First-principles data

formula; space group; case; functional; result
Co2Hf2Zn; P4/mbm; -; DFT (r2SCAN); "mean surface energy of the equilibrium shape 1.965 J/m²; share of the equilibrium shape on its main form of face 26 %; flatness of the equilibrium shape 1.01; elongation of the equilibrium shape 1; sphericity of the equilibrium shape 0.97; formation energy of a 5 nm particle 0.005 eV per atom"
CuHgF4; I4/mcm; -; DFT (r2SCAN); "mean surface energy of the equilibrium shape 0.47 J/m²; share of the equilibrium shape on its main form of face 45 %; flatness of the equilibrium shape 1; elongation of the equilibrium shape 1.24; sphericity of the equilibrium shape 0.92; formation energy of a 5 nm particle -1.680 eV per atom"
Cu3Mg2Zn; R-3m; -; r2SCAN+rVV10; "mean surface energy of the equilibrium shape 1.585 J/m²; flatness of the equilibrium shape 1; elongation of the equilibrium shape 1; sphericity of the equilibrium shape 0.98; formation energy of a 5 nm particle 0.011 eV per atom"
TiCu3Al; R-3m; -; DFT (r2SCAN); "mean surface energy of the equilibrium shape 1.638 J/m²; flatness of the equilibrium shape 1.14; elongation of the equilibrium shape 1; sphericity of the equilibrium shape 0.95; formation energy of a 5 nm particle 0.012 eV per atom"
GeTi; Cmcm; -; r2SCAN+rVV10; "mean surface energy of the equilibrium shape 1.40 J/m²; share of the equilibrium shape on its main form of face 76 %; flatness of the equilibrium shape 1.009; elongation of the equilibrium shape 1.16; sphericity of the equilibrium shape 0.87; formation energy of a 5 nm particle -0.463 eV per atom"
Fe6CoSi; R3m; -; r2SCAN+rVV10; "mean surface energy of the equilibrium shape 2.82 J/m²; flatness of the equilibrium shape 1; elongation of the equilibrium shape 1.01; sphericity of the equilibrium shape 0.97; formation energy of a 5 nm particle 0.071 eV per atom"
S2Sc3Si; C2/m; -; DFT (r2SCAN); "mean surface energy of the equilibrium shape 0.72 J/m²; flatness of the equilibrium shape 1; elongation of the equilibrium shape 1.01; sphericity of the equilibrium shape 0.81; formation energy of a 5 nm particle -1.569 eV per atom"
MnRu3; P63/mmc; -; DFT (r2SCAN); "mean surface energy of the equilibrium shape 2.67 J/m²; share of the equilibrium shape on its main form of face 40 %; flatness of the equilibrium shape 1.03; elongation of the equilibrium shape 1; sphericity of the equilibrium shape 0.96; formation energy of a 5 nm particle 0.255 eV per atom"
CoNiZr2; Fm-3m; -; DFT (r2SCAN); "mean surface energy of the equilibrium shape 1.782 J/m²; flatness of the equilibrium shape 1; elongation of the equilibrium shape 1; sphericity of the equilibrium shape 0.94; formation energy of a 5 nm particle -0.067 eV per atom"
Fe2CoAl; P4/nmm; -; DFT (r2SCAN); "mean surface energy of the equilibrium shape 2.41 J/m²; flatness of the equilibrium shape 1.02; elongation of the equilibrium shape 1; sphericity of the equilibrium shape 0.97; formation energy of a 5 nm particle -0.039 eV per atom"
Rb2Zr3Te6; C2/m; -; DFT (r2SCAN); "mean surface energy of the equilibrium shape 0.22 J/m²; share of the equilibrium shape on its main form of face 57 %; flatness of the equilibrium shape 1.01; elongation of the equilibrium shape 1.05; sphericity of the equilibrium shape 0.85; formation energy of a 5 nm particle -1.109 eV per atom"
AgCsSn3; I4mm; face: (0 0 1); DFT (r2SCAN); "mean surface energy of the equilibrium shape 0.37 J/m²; share of the equilibrium shape on its main form of face 41 %; flatness of the equilibrium shape 1.12; elongation of the equilibrium shape 1; sphericity of the equilibrium shape 0.95; formation energy of a 5 nm particle -0.052 eV per atom"
GeMgZn; P4/nmm; -; r2SCAN+rVV10; "mean surface energy of the equilibrium shape 0.72 J/m²; flatness of the equilibrium shape 1; elongation of the equilibrium shape 1.14; sphericity of the equilibrium shape 0.93; formation energy of a 5 nm particle -0.016 eV per atom"
Zr3TiN4; Cmmm; -; DFT (r2SCAN); "mean surface energy of the equilibrium shape 1.524 J/m²; flatness of the equilibrium shape 1; elongation of the equilibrium shape 1.02; sphericity of the equilibrium shape 0.81; formation energy of a 5 nm particle -1.732 eV per atom"
Ag3LiPd; I4mm; -; r2SCAN+rVV10; "mean surface energy of the equilibrium shape 1.175 J/m²; share of the equilibrium shape on its main form of face 31 %; flatness of the equilibrium shape 1.24; elongation of the equilibrium shape 1; sphericity of the equilibrium shape 0.94; formation energy of a 5 nm particle 0.025 eV per atom"
CaPPt; I41md; -; DFT (r2SCAN); "mean surface energy of the equilibrium shape 1.00 J/m²; share of the equilibrium shape on its main form of face 58 %; flatness of the equilibrium shape 1; elongation of the equilibrium shape 1.18; sphericity of the equilibrium shape 0.93; formation energy of a 5 nm particle -1.117 eV per atom"
Nb5Pd2; Fmmm; -; r2SCAN+rVV10; "mean surface energy of the equilibrium shape 2.54 J/m²; share of the equilibrium shape on its main form of face 34.4 %; flatness of the equilibrium shape 1.09; elongation of the equilibrium shape 1.01; sphericity of the equilibrium shape 0.96; formation energy of a 5 nm particle 0.132 eV per atom"
Cu3Zr4; I4/mmm; -; DFT (r2SCAN); "mean surface energy of the equilibrium shape 1.738 J/m²; flatness of the equilibrium shape 1.02; sphericity of the equilibrium shape 0.94; formation energy of a 5 nm particle 0.142 eV per atom"
NbW4; R-3m; -; DFT (r2SCAN); "mean surface energy of the equilibrium shape 3.43 J/m²; share of the equilibrium shape on its main form of face 29.2 %; flatness of the equilibrium shape 1; elongation of the equilibrium shape 1; sphericity of the equilibrium shape 0.96; formation energy of a 5 nm particle 0.383 eV per atom"
Cu2GeTe2S; Cc; -; r2SCAN+rVV10; "mean surface energy of the equilibrium shape 0.45 J/m²; share of the equilibrium shape on its main form of face 26 %; flatness of the equilibrium shape 1.13; elongation of the equilibrium shape 1.03; sphericity of the equilibrium shape 0.92; formation energy of a 5 nm particle -0.062 eV per atom"
La2YAs2; R-3m; -; DFT (r2SCAN); "mean surface energy of the equilibrium shape 0.67 J/m²; share of the equilibrium shape on its main form of face 45 %; flatness of the equilibrium shape 1.38; elongation of the equilibrium shape 1; formation energy of a 5 nm particle -1.222 eV per atom"
C4Hf5Ta; C2/m; -; DFT (r2SCAN); "mean surface energy of the equilibrium shape 1.851 J/m²; share of the equilibrium shape on its main form of face 55 %; flatness of the equilibrium shape 1.08; elongation of the equilibrium shape 1.07; sphericity of the equilibrium shape 0.84; formation energy of a 5 nm particle -0.577 eV per atom"
Ag2HgSe4Si; I-42m; -; DFT (PBEsol); "mean surface energy of the equilibrium shape 0.246 J/m²; share of the equilibrium shape on its main form of face 73 %; flatness of the equilibrium shape 1.27; elongation of the equilibrium shape 1; sphericity of the equilibrium shape 0.89; formation energy of a 5 nm particle -0.177 eV per atom"
nickel diphosphate; C2/m; -; r2SCAN+U; "mean surface energy of the equilibrium shape 0.76 J/m²; sphericity of the equilibrium shape 0.857"
Ca2Hf7O16; R-3; -; r2SCAN+rVV10; "mean surface energy of the equilibrium shape 1.34 J/m²; share of the equilibrium shape on its main form of face 77 %; flatness of the equilibrium shape 1; elongation of the equilibrium shape 1.17; sphericity of the equilibrium shape 0.857; formation energy of a 5 nm particle -3.656 eV per atom"
CaNb2O6; Pbcn; -; r2SCAN+rVV10; "mean surface energy of the equilibrium shape 1.19 J/m²; share of the equilibrium shape on its main form of face 67 %; flatness of the equilibrium shape 1.18; elongation of the equilibrium shape 1.01; sphericity of the equilibrium shape 0.91; formation energy of a 5 nm particle -3.051 eV per atom"
Sb2Sc5; C2/c; -; r2SCAN+rVV10; "mean surface energy of the equilibrium shape 1.17 J/m²; share of the equilibrium shape on its main form of face 18 %; flatness of the equilibrium shape 1.002; elongation of the equilibrium shape 1.05; sphericity of the equilibrium shape 0.96; formation energy of a 5 nm particle -0.441 eV per atom"
K2Pb2Te3; I213; -; r2SCAN+rVV10; "mean surface energy of the equilibrium shape 0.31 J/m²; flatness of the equilibrium shape 1; elongation of the equilibrium shape 1; sphericity of the equilibrium shape 0.959; formation energy of a 5 nm particle -0.699 eV per atom"
Gd3O6Y; Ia-3; -; DFT (r2SCAN); "mean surface energy of the equilibrium shape 1.00 J/m²; flatness of the equilibrium shape 1; elongation of the equilibrium shape 1; formation energy of a 5 nm particle -3.621 eV per atom"
Sc4SbS3; C2/m; -; r2SCAN+rVV10; "mean surface energy of the equilibrium shape 0.685 J/m²; share of the equilibrium shape on its main form of face 68 %; flatness of the equilibrium shape 1.01; elongation of the equilibrium shape 1.04; sphericity of the equilibrium shape 0.81; formation energy of a 5 nm particle -1.714 eV per atom"
BrGd3O8Si2; Pnma; -; DFT (r2SCAN); "mean surface energy of the equilibrium shape 1.00 J/m²; share of the equilibrium shape on its main form of face 32 %; flatness of the equilibrium shape 1.07; elongation of the equilibrium shape 1.04; sphericity of the equilibrium shape 0.909; formation energy of a 5 nm particle -3.272 eV per atom"
Mn4FeGa; Cm; -; DFT (r2SCAN); "mean surface energy of the equilibrium shape 1.70 J/m²; share of the equilibrium shape on its main form of face 29 %; flatness of the equilibrium shape 1.02; elongation of the equilibrium shape 1.071; sphericity of the equilibrium shape 0.94; formation energy of a 5 nm particle 0.103 eV per atom"